DFT results

Task: estimate the r²SCAN result for C on O's site next to Mg on Hf's site in monoclinic HfO2 (space group P21/c) (charge 0, at a 3-fold site of O, C1 symmetry, local vibrational mode: the only one, mainly a stretch of O-C) (remark: its lab check passed, but had no case like this).
Answer: harmonic wavenumber 1227 cm⁻¹, harmonic frequency with ¹³C substituted for ¹²C at the defect C atom 1198 cm⁻¹ and ¹⁸O-labelled mode wavenumber in the harmonic approximation (label replacing one ¹⁶O at 1.33 Å from the C of the defect) 1201 cm⁻¹

Task: estimate the r2SCAN+rVV10 result for polar orthorhombic ZrO₂ (space group 29) with cation-site Mg at 3.12% and compensating O vacancies on 1.56% of the O sublattice ((001) film at +1% biaxial strain, one quasi-random Zr31MgO63 cell, uniform polarization reversal through the tetragonal structure) (remark: not checked against measurements).
Answer: activation barrier for ferroelectric switching 32.6 meV per formula unit, energy of the switched state relative to the initial state, with the dopant sites unchanged 7.4 meV per formula unit and Psp (half the switching charge along c) 45.9 μC cm⁻²

Q: What does r2SCAN+rVV10 give for a vacuum-separated Hf₀.₅Zr₀.₅O₂ (111) slab containing 5 cation layers and constructed from the monoclinic structure (space group P21/c) (Hf and Zr in alternate planes, with 4 × (O added as a peroxide) on each face per 49 Å² cell) (remark: not checked against measurements; the k-mesh can miss a band edge)?
A: The electron affinity from the bulk band edge for the surface with the higher vacuum level is 4.13 eV and the electron affinity measured from the bulk EC to the lower of the two surface vacuum levels is 3.99 eV.

Task: estimate the r2SCAN + spin-orbit coupling result for LuNiGa (space group Pnma) (r2SCAN structure, axes b < a < c).
Answer: ballistic conductance per unit area across the (001) plane 0.356 ×10¹⁵ S/m², ballistic conductance per unit area across the (100) plane 0.508 ×10¹⁵ S/m², ballistic conductance per unit area across the (010) plane 0.585 ×10¹⁵ S/m², ballistic conductance per unit area across the (110) plane 0.587 ×10¹⁵ S/m², ballistic conductance per unit area across the (101) plane 0.471 ×10¹⁵ S/m² and ballistic conductance per unit area across the (011) plane 0.540 ×10¹⁵ S/m²

Q: What does ωB97M-V//ωB97X-D3(BJ) give for gaseous SiH2(OMe)2 (name: dimethoxysilane)?
A: The energy change on structural relaxation of the cation after vertical ionization is -0.64 eV.

Task: estimate the RPBE//rev-vdW-DF2 result for CHCHCCH* → C₂H₂* + CHC* on Mo(110) (remark: not checked against measurements).
Answer: reaction energy with each species adsorbed separately -0.97 eV

Q: What does PBEsol on r2SCAN geometries give for Mn_Cu at the unstable stacking fault along the 1/2[11̄0] slip path on (110) in copper (space group Fm3̄m) (remark: not checked against measurements)?
A: The segregation energy at the site closest to the fault plane (negative = bound) is 0.074 eV and the segregation energy at the lowest-energy site near the fault (negative = bound) is -0.036 eV.

Task: estimate the r2SCAN on r2SCAN+rVV10 geometries result for an N atom (in a molecule with no bond to the surface; bonded to 2 C and Zr; one of 3 alike) of intact adsorbed ZrCp(NMe2)3 on amorphous SiO₂ surface with Si-CH₃ species at an areal density of 4.1 nm⁻² (coverage 0.69 per nm²) (remark: one small patch, and a learned potential made the glass).
Answer: ground-state Bader charge of N -1.29 e, Bader charge of N with the core hole (hole charge included) -1.21 e and ΔN_Bader of the adsorbate (core-hole state minus ground state, overestimates charge transfer) 0.04

Task: estimate the r²SCAN result for an O atom (bonded to 3 In and 1 Ga; 2.70 Å from the defect) at an O vacancy (charge +2; the missing O was bonded to 1 In, 1 Ga and 2 Zn; nearest metals Zn at 2.1 Å, In at 2.2 Å, Zn at 2.3 Å, Ga at 2.6 Å and Ga at 3.6 Å) in a-InGaZnO₄ model prepared by cooling at 3 K/ps (remark: such values missed their lab check; a learned potential made the glass; includes a lasting rearrangement of the glass).
Answer: NQCC C_Q for ¹⁷O -3.57 MHz and ηQ 0.69

Q: What does r2SCAN+rVV10//rev-vdW-DF2 give for the surface step NH₃* + O* → NH₂* + OH* on the Ni/Si-terminated (111) face of NiSi (remark: the same calculation in rev-vdW-DF2 missed its lab check)?
A: The reaction barrier referenced to the separately adsorbed reactants is 0.67 eV.

Q: What does HSE06 ΔSCF on r2SCAN geometries give for an In atom (with a share of the trapped electrons; neighbours O at 2.05, 2.10, 2.16 and 2.28 Å; nearest metal In at 2.77 Å; 5.5 Å from the defect) at interstitial H (charge -1; as a hydroxyl; nearest metals In at 2.5 Å, In at 2.6 Å, In at 2.8 Å, In at 2.8 Å and Zn at 3.4 Å) in non-crystalline In–Ga–Zn oxide with [In]:[Ga]:[Zn] = 10:1:1 (remark: not checked against measurements; a learned potential made the glass; it may ionize in a larger cell; metals trap two of the electrons, and in HSE06 such forms are almost never as stable as charge +1; without the cell's charged background, about 0.2 eV higher per unit of positive charge)?
A: The ΔEB(In 3d) with respect to the pristine-film In average is -1.05 eV.

Q: What does HSE06 on r2SCAN geometries give for an O atom (bonded to 2 In and 1 Ga; 3.06 Å from the defect) at interstitial H (charge +1; as a hydroxyl; nearest metals Zn at 2.2 Å, Zn at 2.5 Å, In at 2.6 Å, In at 2.7 Å and Ga at 2.9 Å) in non-crystalline In–Ga–Zn oxide with [In]:[Ga]:[Zn] = 5:1:6 (remark: such values missed their lab check; a learned potential made the glass)?
A: The NQCC C_Q for ¹⁷O is 5.42 MHz.

Task: estimate the scalar-relativistic ωB97M-V result for an isolated neutral Cu–Se atom pair (lowest electronic state found, relative to the separate atoms) (remark: not checked against measurements).
Answer: interatomic potential energy U(r) at r = 2 Å -2.436 eV

Task: estimate the scalar-relativistic r2SCAN result for an isolated pair of neutral Sr and Ta atoms (lowest electronic state found).
Answer: splitting between the two lowest-energy electron configurations found (R = 0.35 Å) 0.53 eV, splitting between the two lowest-energy electron configurations found (R = 0.45 Å) 0.84 eV, splitting between the two lowest-energy electron configurations found (R = 0.9 Å) 0.05 eV, splitting between the two lowest-energy electron configurations found (R = 1 Å) 0.28 eV, splitting between the two lowest-energy electron configurations found (R = 1.1 Å) 0.84 eV and splitting between the two lowest-energy electron configurations found (R = 1.2 Å) 0.27 eV

Q: What does r2SCAN+rVV10 give for an MFM capacitor at V = 0 (film: Pca21 Hf₀.₅Zr₀.₅O₂ (001), both electrodes: W (110)) (8 cation planes thick, ordered alloy, bcc W strained to fit the film, single domain, polarization counted from cubic fluorite, with Si in place of all the outermost cations at its top interface, polarized toward the top interface, planes counted from the interface that the polarization points away from) (remark: not checked against measurements)?
A: The LDOS at EF (cation plane 7) is 0.0095 per eV per cation and the LDOS at EF (cation plane 8) is 0.035 per eV per cation.

Task: estimate the r2SCAN on r2SCAN+rVV10 geometries result for 2H-WS2 (P63/mmc) with Nb on 3.12% of the W sites (5.7×10²⁰ cm⁻³) (bulk layered crystal, periodic array of neutral dopants, at the undoped r2SCAN+rVV10 lattice, no spin-orbit coupling) (remark: not checked against measurements).
Answer: Fermi level position below the valence band maximum of the undoped host at the same hole concentration with a jellium background 0.356 eV

Q: What does r2SCAN+rVV10 give for one He atom in Si₃N₄ with an amorphous structure (at one cell's bottleneck, in a ring of 4 Si and 4 N atoms, centred 1.75 Å from the nearest atom of the undisturbed glass, closest contact He to N 1.98 Å, at the transition state) (remark: a learned potential made the glass)?
A: The harmonic vibrational frequency of the guest's highest mode with the glass atoms frozen is 1020 cm⁻¹ and the 2nd highest harmonic vibrational wavenumber of the guest in the rigid glass is 670 cm⁻¹.

Task: estimate the PBE0-D3(BJ)/SMD//B3LYP-D4 result for Si–N bond cleavage by aqueous H₂F₃⁻ in the silicon nitride cluster model Si(NHSiH₃)₂F-NHSiH₃ (3 further explicit waters, etchant at 1 mol/L, associative path) (remark: this method missed its lab check).
Answer: free energy of the pre-reaction complex with respect to the isolated reactants at 25 °C 25.9 kJ/mol, Gibbs energy of activation for TS1 measured from the separated reactants (Si-F formation and H transfer, 25 °C) 49.1 kJ/mol, ΔG of the first intermediate (adduct) vs. separated reactants at 25 °C 18.3 kJ/mol, G_rel of the 2nd TS (4 H transfers, T = 25 °C, zero at isolated reactants) 22.7 kJ/mol, Gibbs free energy change from the separated reactants to the second intermediate, an adduct, at 25 °C 3.3 kJ/mol and ΔG(separated reactants → adduct IM3) at 25 °C -1.6 kJ/mol

Task: estimate the HSE06 on r2SCAN geometries result for an In atom (bonded to 5 O; 3.76 Å from the defect) at interstitial H (charge +1; as a hydroxyl; nearest metals In at 2.6 Å, Zn at 2.6 Å, In at 2.7 Å, In at 2.9 Å and In at 3.0 Å) in amorphous indium-zinc oxide (1:1 In:Zn) (remark: such values missed their lab check, which had only other elements; a learned potential made the glass; includes a lasting rearrangement of the glass).
Answer: ¹¹⁵In quadrupole coupling C_Q (eQV_zz/h) 177 MHz

Task: estimate the r2SCAN+rVV10//rev-vdW-DF2 result for Al(CH₃)₃ on Ru(0001) (remark: the same calculation in rev-vdW-DF2 missed its lab check on binding energies; some starts fell apart, so it may be short-lived).
Answer: adsorption free energy in the harmonic approximation at 200 °C and 10 Pa -0.96 eV, adsorption free energy in the harmonic approximation at 300 °C and 10 Pa -0.68 eV and adsorption free energy in the harmonic approximation at 400 °C and 10 Pa -0.39 eV

Q: What does HSE06 give for free-standing GaS monolayer with an Sb adatom (remark: the defect holds the carrier little better than the perfect sheet does; such values missed their lab check)?
A: The (+2/+1) thermodynamic transition level above the valence band edge is -0.49 eV, the (+2/+1) thermodynamic transition level below the conduction band edge is 3.73 eV and the (+2/+1) charge transition level relative to the vacuum level is -7.27 eV.

Task: estimate the r2SCAN+rVV10 result for initially bare CoSi2(111), ending in a Si-Co-Si trilayer, after adsorbing 16.4 F per nm² (1.10 nm² cell) (remark: a rebuilt layer, which a real surface needn't reach; r2SCAN+rVV10's magnetism here may be an artefact).
Answer: electronic work function 6.57 eV and change in work function from the unmodified surface 1.23 eV

Q: What does RPBE on r2SCAN+rVV10 geometries give for Bi adatom on free-standing 1L 1H-WS₂ with one V_W point defect (remark: not checked against measurements; leaving the opening costs more)?
A: The energy barrier for passing through the monolayer from its lowest-energy site is 1.93 eV.

Task: estimate the HSE06 on r2SCAN geometries result for an O atom (bonded to 2 Ga and 1 Zn; 3.07 Å from the defect) at an O vacancy holding one H (charge +1; as H on metal; the missing O was bonded to 3 Ga; nearest metals Ga at 2.0 Å, Ga at 2.4 Å, Ga at 2.5 Å, Ga at 3.1 Å and Zn at 3.5 Å) in amorphous gallium-zinc oxide (5:1 Ga:Zn) (remark: such values missed their lab check; a learned potential made the glass).
Answer: NQCC C_Q for ¹⁷O 5.79 MHz

Q: What does ωB97X-D3(BJ) give for gaseous CF2⁻ (doublet, anion of: difluorocarbene)?
A: The Hirshfeld charge on C is -0.47 e, the Hirshfeld atomic charge of each F is -0.27 e, the Hirshfeld spin population ρ_spin(C) is 0.81 and the Hirshfeld spin density on each fluorine atom is 0.09.

Task: estimate the transition-state theory on optB88-vdW//r2SCAN+rVV10 result for the reaction O-[C5H13O2Si]* + Hf(NMe2)4 → O-Hf(NMe2)3* + [C5H13O2Si]NMe2 (Hf(NMe2)4 = tetrakis(dimethylamido)hafnium) at a full inhibitor layer of trimethoxy(propyl)silane (bound by Si(nPr)(OMe)3 + H* → SiC5H13O2* + CH4O; 2.0 per nm²), less one molecule per cell, on a-WO₃ with 4.1 OH/nm² (W native oxide model) (1.46 nm² cell, gas at 10 Pa) (remark: not checked against measurements; from a constrained structure, not a true saddle; one patch of a glass that a learned potential made; the separated products may be too high; with estimated vibrations).
Answer: common logarithm of the net per-site reaction rate in s⁻¹ at 150 °C, competition from other reactions ignored -11.1, common logarithm of the net per-site reaction rate in s⁻¹ at 250 °C, competition from other reactions ignored -9.5 and common logarithm of the net per-site reaction rate in s⁻¹ at 350 °C, competition from other reactions ignored -8.9

Q: What does r2SCAN-D4/SMD//B3LYP-D4 with no outer waters give for the aqueous conversion of [VO(H2O2)(O2)(H2O)3]⁺ (distorted pentagonal bipyramidal, singlet, ligand bound by 2 O and 1 OH, protonated at O and coordinated O) to [V(O2)2(H2O)3]⁺ (pentagonal bipyramidal, singlet, ligand bound by 4 O) (balanced by liquid water; ligand, in any protonation state: peroxide) (remark: not checked against measurements)?
A: The ΔG° at 25 °C is -14.8 kJ/mol.

Q: What does LC-ωPBE + transition-state theory with a kT/h prefactor give for a Si dangling bond (backed by two Si and one Ge, a centre of the Pb family) near the interface of SiO₂/Si₀.₇₅Ge₀.₂₅(001) interface with the Si₀.₇₅Ge₀.₂₅ strained to Si (0.9 Å into the Si0.75Ge0.25 from interface 1, total charge 0, reaction: Si• + NH3 → Si-NH2 + H) (remark: one path at one site in one model; the bonds that change differ from those named; the released atom ends up bonded, not free; may include a change elsewhere in the stack; the products have a lower arrangement; not checked against measurements)?
A: The zero-point-corrected log10 of the reverse reaction rate in s⁻¹ at 125 °C is 3.7 and the zero-point-corrected log10 of the reverse reaction rate in s⁻¹ at 400 °C is 7.7.

Q: What does optB88-vdW//rev-vdW-DF2 give for the reaction Hhfac* → hfac* + H* on Ir(211) (Hhfac: hexafluoroacetylacetone (enol), hfac: hexafluoroacetylacetonate) (remark: not checked against measurements)?
A: The reaction energy with each species adsorbed separately is -0.39 eV.

Q: What does r²SCAN give for Si substituting for Sc at the coincidence interface of Al3Sc(111) with Ta-terminated WC-type TaN(0001) (most stable site, one solute atom per 0.87 nm², matched at 1:4 surface cells, rotated by 0°, TaN strained by -1.6% and -1.6%) (remark: an idealized interface, with no sites tried inside the TaN)?
A: The smallest Si-Ta spacing around the Si solute is 2.70 Å, the smallest Si-Al spacing around the Si solute is 2.83 Å, the smallest Si-N spacing around the Si solute is 3.58 Å and the Si solute Voronoi volume is 16.2 Å^3.

Task: estimate the PW6B95-D3(BJ)//ωB97X-D3(BJ) result for the reactant complex (RC) for the addition reaction WO₂Cl₂ + N₂H₄ → WO(NH₂NH)(OH)Cl₂ in the gas phase (singlet) (remark: not checked against measurements).
Answer: enthalpy minus the summed enthalpies of the isolated reactants, all at 298 K -92.9 kJ/mol

Task: estimate the LDA on r2SCAN+rVV10 geometries result for brookite TiO₂(100) (Pbca, free-standing slab, 6 cation layers) (indexed on a 9.2 × 5.4 × 5.1 Å cell, with 3 H2O taken up on each face per 28 Å² cell) (remark: not checked against measurements; some molecules are loosely bound and turn easily; sensitive to the arrangement of H).
Answer: vacuum-level difference ΔE_vac between the two sides (absolute value) 0.02 eV